DFT results

hexagonal BaLaO2 in P-6m2 / r²SCAN / V/N 18.9 A^3/atom
cristobalite-type boron arsenate in I-4 / r²SCAN / crystal density 3.63 g/cm³ / cohesive energy of the solid 5.23 eV/atom; vs experiment: density 3.642 g/cm³
BaHfSe3 in Pnma / r2SCAN+rVV10 / incompressibility 51 GPa
tetragonal Nb4V12SiB9 in P4/mcc / r²SCAN / V/N 11.1 A^3/atom
triclinic Cu2RhIrRe2S8 in P-1, (001) surface plane / r²SCAN (remark: may be polar) / surface energy per unit area 0.40 J/m²
AuCr2SbO4 in P3 / r2SCAN+U+rVV10 / magnetization M 0.00 μB/atom
Ru2SiO7 in P2 / r2SCAN+rVV10 / heat of formation -1.64 eV/atom
rhombohedral Na3FeSc2Ir2O9 in R3m / r²SCAN / V/N 11.3 A^3/atom